Simulation summary

Ga₂InScN₄ [Cm] / GGA-PBEsol / Γ-point frequency of the computational cell's topmost phonon branch: 639.9 cm-1
AuCa₂Sb [I4/mmm] / r²SCAN / Γ-point frequency of the computational cell's topmost phonon branch: 229.8 cm-1
GeSO [Cm] / r2SCAN+rVV10 / Γ-point frequency of the computational cell's topmost phonon branch: 576.3 cm-1 / GeS₂–GeO₂ mixing energy (P63mc endmembers as reference): 125.5 meV per atom
RbCdIrI2Br2Cl2 [P1] / r²SCAN / Γ-point frequency of the computational cell's topmost phonon branch: 309.6 cm-1 / RbCdIrBr₄Cl₂–RbCdIrI₄Cl₂ mixing energy (C2 endmembers as reference): -5.404 meV per atom
V₂Rb₂Br₅Cl [Amm2] / GGA-PBEsol (remark: not the ground state) / Γ-point frequency of the computational cell's topmost phonon branch: 304.9 cm-1 / maximum local spin moment: 2.518 μ_B / RbVBr₃–RbVCl₃ mixing energy (P63/mmc endmembers as reference): 5.577 meV per atom
La₂STeH₂ [P3̄m1] / GGA-PBEsol / Γ-point frequency of the computational cell's topmost phonon branch: 1033 cm-1
Ca₃Na₃AsSb₂ [P6̄2m] / GGA-PBEsol / Γ-point frequency of the computational cell's topmost phonon branch: 230.1 cm-1
Ga₂CdSiO₆ [R3] / HSE / Γ-point frequency of the computational cell's topmost phonon branch: 763.4 cm-1